First-principles data

| Crystal | Space group | Case | expt. | Method | Remark | Computed band gap [eV] |
|---|---|---|---|---|---|---|
| h-boron nitride | P6₃/mmc, hexagonal | - | band gap = 6.0 eV (hexagonal (α-BN), approximate) | LDA | - | 3.3 |
| TaV3Si3Ge | Pmm2 | on the lattice of TaTi3Si3Ge | - | GGA-PBEsol | - | 0.0 |
| orthorhombic Sn₃GeO₈ | Immm, orthorhombic | +1.5% (100) biaxial strain, out-of-plane dimension fixed | - | HSE06@PBE | - | 2.5 |
| hexagonal HfSiC₂ | P6₃mc, hexagonal | - | - | TPSS | - | 1.0 |
| hexagonal hafnium nitride | P6₃/mmc, hexagonal | uniaxially strained by -1.6% along [0001] | unstrained HfN (Fm-3m): band gap = 0 eV (a metal, no gap) | r²SCAN | - | 0.0 |
| Ga5As3Sb2 | R3m | at 6 GPa | GaAs0.6Sb0.4 (alloy, F-43m): band gap = 0.95 eV (298 K, E0 transition; flash-evaporated films and bulk samples, optical measurement) | GGA-PBE | - | 0.0 |
| monoclinic Ag₆GeMoS₈ | Pm, monoclinic | - | - | HSE06@PBE | - | 1.5 |
| tungsten ditelluride | - | nanosheet, +0.8% in-plane uniaxial strain perpendicular to the shortest lattice vector | - | HSE06@PBE | doubtful: the step to a band edge, which was taken from another method's bands, may not hold here | 1.7 |